DFT (PBEsol) run on TbRh2B2C [I4/mmm], (100) surface, 3.8 Å film finished: surface energy = 2.11 J/m2
SevenNet-0 (machine-learned potential) run on Mo1 Ni2 Pt1 [I-4m2] (remark: doubtful: it relaxed to a cell whose proportions differ from the given one's by over 8%) finished: formation energy = -0.28 eV/atom
PBEsol+SOC run on rock-salt HfC [Fm-3m] finished: density of states within about 0.4 eV of the Fermi level = 0.138 states/eV per atom
hybrid DFT (HSE06) run on Y4AgAl3, (110) film, about 10 Å thick, with Ga for the outermost Al finished: work function = 3.30 eV
r2SCAN+D3(BJ)-ATM run on Cu4 Mo1 Pt5 [P4/mmm] finished: formation energy = -0.20 eV/atom
SG4 run on WMoRuIr [Pmmm], neutral Ru-on-Mo antisite, 32-atom cell finished: density of states within about 0.4 eV of the Fermi level = 0.773 states/eV per atom
PET-OMAD-S (machine-learned potential) run on Al1 Ga1 In2 Sb4 [P-4m2], Zn on the Ga site (Zn_Ga), 1-in-4 replacement finished: substitution energy = 0.46 eV
SOGGA run on Bi1 Zr8 (0 0 1) [I4/mmm], 4.2 Å thick film (remark: doubtful: it includes the strain energy of another functional's geometry) finished: surface energy = 1.60 J/m2
r2SCAN+rVV10 run on Co1 Ge2 Nb1 (1 0 0) [P4/nmm], 12.9 Å thick film finished: surface energy = 2.21 J/m2
DFT (PBEsol) run on Ga3 In1 La2 Ni4 [P-4m2], neutral Ga antisite on the Ni site (Ga_Ni) (site 2 of 3), 30-atom supercell finished: density of states within about 0.4 eV of the Fermi level = 0.725 states/eV per atom
r2SCAN+SOC run on I1 Nb1 Se1 (1 1 0) [F-43m], 9.4 Å thick film finished: electron affinity = 4.90 eV
HISS run on Al4 Cu3 Pt2 [P2/m] finished: density of states within about 0.4 eV of the Fermi level = 0.264 states/eV per atom
DFT (r2SCAN) run on C2 V3 (0001) [R-3c], 4.6 Å thick film finished: work function = 5.30 eV
BEEF-vdW run on Cd1 Cu2 S2 Si1 Te2 [C2], Br on the Te site (Br_Te), 1-in-8 replacement (remark: doubtful: it includes the strain energy of another functional's geometry) finished: substitution energy = 0.42 eV
vdW-DF3-opt1 run on Al1 Au1 Ta2 (1 0 0) [I4/mmm], 7.8 Å thick film finished: work function = 4.35 eV
TM run on Ge3 Si3 Sn2 [Amm2], neutral interstitial H (H_i), 32-atom supercell finished: theoretical gap between filled and empty levels = 0.000 eV
hybrid DFT (HSE06) run on In1 Zr3 (0001) [P63/mmc], 10.3 Å thick film finished: work function = 4.00 eV
hybrid DFT (HSE06) run on Al4 Ni3 Pt1 [I4/mmm] finished: density of states within about 0.4 eV of the Fermi level = 0.298 states/eV per atom
hybrid DFT (HSE06) run on Ag1 Ga1 S3 Zn1 [Cm], Se on the S site (Se_S) (next to 1 Ag, 1 Ga and 2 Zn), 1-in-18 replacement finished: theoretical widest gap near the Fermi level = 1.844 eV, theoretical gap between filled and empty levels = 1.844 eV
hybrid DFT (HSE06) run on Cu1 Ga1 Ir1 Zn1, slab cut parallel to the (100) plane, thickness of about 10 Å, with substitution of the outermost Cu by Au finished: theoretical band gap = 0.00 eV
DFT (r2SCAN) run on K8 Li3 Na1 P4 [Imm2] finished: energy of mixing from K2NaP and K2LiP in the P63/mmc structure = 5.610 meV/atom
OFR2 run on Hf3 Ir1 Ru2 [P4/mmm] finished: density of states within about 0.2 eV of the Fermi level = 0.494 states/eV per atom
SCAN+rVV10 run on Br1 Cl1 Cu1 O2 Sr2 [I4mm] finished: density of states within about 0.4 eV of the Fermi level = 0.126 states/eV per atom
DFT-LDA run on Co1 Pt2 Rh1 (11-20) [R-3m], 8.1 Å thick film finished: net magnetic moment = 0.59 μB/atom
r2SCAN+SOC run on Ge1 Ta1 Y1 (1 0 0) [P4/nmm], 4.0 Å thick film finished: surface energy = 1.83 J/m2
hybrid DFT (HSE06) run on Ti3Nb2Ru6Al [Pmm2], neutral Nb vacancy (site 1 of 2), 24-atom cell, from the pure elements (remark: doubtful: it includes the strain energy of another functional's geometry) finished: formation energy = 3.03 eV
DFT (r2SCAN) run on YNi2GeP [I4mm], Si substituting for Ge, 1 in 5 finished: substitution energy = -0.50 eV
vdW-DF-cx run on infinite-layer SrCuO2 [P4/mmm], Bi substituting for Cu, 1 in 8 (remark: doubtful: it includes the strain energy of another functional's geometry) finished: substitution energy = 0.10 eV
DFT (r2SCAN) run on As1 Ga1 In7 P7 [Pm], neutral vacant In site (Vac_In) (site 6 of 7), relative to the pure elements, supercell of 32 atoms finished: formation energy = 4.68 eV
mBEEF run on Al3 Fe2 Ir1 (1 1 0) [P4/mmm], 6.2 Å thick film (remark: doubtful: it includes the strain energy of another functional's geometry) finished: surface energy = 2.11 J/m2
rVV10 run on Ba1 Cu1 Si1 [P4/nmm] finished: theoretical band gap = 0.00 eV
DFT (r2SCAN) run on Ti4NiCu3 [Pmm2] finished: formation energy = -0.19 eV/atom